{"compound": "Fe3Co2 intermetallic", "system": "(0001) thin film, ~8 Å thick ({111} of the parent cubic lattice), outermost Co replaced by Ni", "method": "LDA", "net spin moment [μB per atom]": 2.1}
{"compound": "Fe6PtNi intermetallic", "space_group": "Fm-3m, No. 225", "system": "point defect Pd_Ni, 1-in-4 replacement", "method": "MACE-MPA-0 (machine-learned potential)", "ΔE_sub [eV]": -0.1}
{"compound": "aluminum gallium antimonide (AlGaSb2)", "space_group": "P-4m2, No. 115", "method": "PBEsol", "B0 [GPa]": 53}
{"compound": "cobalt zirconium silicide (Co2ZrSi2)", "space_group": "I4/mmm, No. 139", "system": "(1 0 0) slab, d_slab = 7.4 Å", "method": "PBEsol", "surface energy γ [J/m^2]": 2.9}
{"compound": "zirconium titanium niobium nitride (ZrTi2NbN4)", "space_group": "R3m, No. 160", "system": "(11-20) slab, d_slab = 4.6 Å", "method": "PBE", "vacuum work function [eV]": 3.3}
{"compound": "Bi2Te3", "system": "Br substituting for Te (3-fold site) in a sheet, 8.33% Br", "method": "PBEsol", "height difference Δz between the highest and lowest atoms [Å]": 7.378, "⟨dNN⟩ (dopant site, 3-fold coordination) [Å]": 3.045, "per-atom area change ΔA/A0 [%]": 2.247}
{"compound": "hafnium vanadium oxide (HfVO4)", "space_group": "Cmmm, No. 65", "method": "PBEsol", "remark": "doubtful", "density of states within about 0.4 eV of the Fermi energy [states/eV per atom]": 0.444, "near-EF spin polarization [%]": 98.05}
{"compound": "Al3As2Sb", "space_group": "P3m1", "system": "neutral Al vacancy (next to 3 As and 1 Sb), 54-atom cell, from the pure elements", "method": "PET-MAD-S 1.6 (machine-learned potential)", "formation enthalpy [eV]": 3.6}
{"compound": "2H-SiC", "space_group": "P63mc", "system": "(10-10) surface, 13.4 Å film, hydrogen-capped", "method": "PET-OMat-S (machine-learned potential)", "surface energy γ relative to the bulk crystal and gas-phase H2 [J/m^2]": -0.154}
{"compound": "LaAl2Pb2 intermetallic", "space_group": "P-3m1, No. 164", "system": "(10-11) slab, d_slab = 7.3 Å", "method": "PBE", "surface energy γ [J/m^2]": 0.3}
{"compound": "β-Ge3N4", "space_group": "P63/m", "system": "(0001) surface, 4.7 Å film", "method": "PBE", "electron affinity [eV]": 5.8}
{"compound": "ZnSe", "system": "(110) film, about 8 Å thick, with O for the outermost Se", "method": "HSE06", "calculated lowest direct band-gap energy E_dir [eV]": 1.632}
{"compound": "TiBrCl", "space_group": "P4/nmm", "method": "LDA", "remark": "without LO-TO splitting", "ω_max(Γ) [cm-1]": 249}
{"compound": "SnTiSSe3", "space_group": "Cm, No. 8", "method": "LDA", "density of states within about 0.2 eV of the Fermi energy [states/eV per atom]": 0.327, "VRH shear modulus G [GPa]": 19.09, "VRH-averaged elastic modulus E [GPa]": 49.55, "ν (Hill average)": 0.298}
{"compound": "tin disulfide", "space_group": "Pa-3, No. 205", "system": "(1 1 0) slab, d_slab = 4.5 Å", "method": "SevenNet-0+D3(BJ) (machine-learned potential)", "surface energy γ [J/m^2]": 0.2}
{"compound": "SnSSe", "space_group": "C2/m, No. 12", "system": "2D form, 1-layer slab", "method": "PBE+D3(BJ)", "VBM depth below vacuum [eV]": 6.1}
{"compound": "arsenic telluride", "space_group": "C2/m, No. 12", "system": "point defect v_Te^{0} (site 2 of 3), arsenic-rich, 30 atoms/cell", "method": "LDA", "remark": "doubtful: it includes the strain energy of another functional's geometry", "formation enthalpy [eV]": 1.2}
{"compound": "SnPb2S2Se", "space_group": "Cm, No. 8", "system": "(0 1 0) slab, d_slab = 8.5 Å", "method": "SevenNet-0 (machine-learned potential)", "surface energy γ [J/m^2]": 0.2}
{"compound": "titanium vanadium oxide (TiVO4)", "space_group": "Cmmm, No. 65", "system": "(0 1 0) slab, d_slab = 9.8 Å", "method": "BLYP", "density of states within about 0.2 eV of the Fermi energy [states/eV per atom]": 0.329, "near-EF spin polarization [%]": 99.90, "highest spin moment of any atom [μB]": 1.338}
{"compound": "In3NP2", "space_group": "P3m1, No. 156", "system": "(11-20) slab, d_slab = 7.9 Å", "method": "PBEsol", "surface energy γ [J/m^2]": 0.5}
{"compound": "alpha-quartz SiO2", "space_group": "P3121", "method": "PBEsol", "calculated band gap [eV]": 5.7, "experiment": "band gap = 9.0 eV (quartz, approximate)"}
{"compound": "AgCuIn4 intermetallic", "space_group": "I422, No. 97", "method": "PBE+D4", "density of states within about 0.4 eV of the Fermi energy [states/eV per atom]": 0.376}
{"compound": "SnTiPbSrO6", "space_group": "F-43m, No. 216", "method": "MACE-MPA-0 (machine-learned potential)", "remark": "doubtful: the cell and its end members may not have kept one structure", "mixing enthalpy with respect to Fm-3m Pb2TiSnO6 and Fm-3m Sr2TiSnO6 [meV/atom]": -6.754}
{"compound": "aragonite-type lanthanum borate", "system": "(0 1 0) slab, d_slab = 5.1 Å", "method": "PBEsol", "VBM depth below vacuum [eV]": 6.3}